Crystal; Case; Theory; Remark; ε(+2/+1) above the β-Ga2O3 valence band maximum [eV]; ε(+2/0) above the β-Ga2O3 valence band maximum [eV]
W on Ga's site with added H near the interface of amorphous Al2O3 on β-Ga2O3(-201); 2.3 Å into the β-Ga2O3 from interface 1; hybrid DFT (HSE06); "one site in one model; one charge is only metastable; the passivant doesn't stay bonded at the defect; its depth differs with its charge; not checked against measurements"; 4.32; 4.23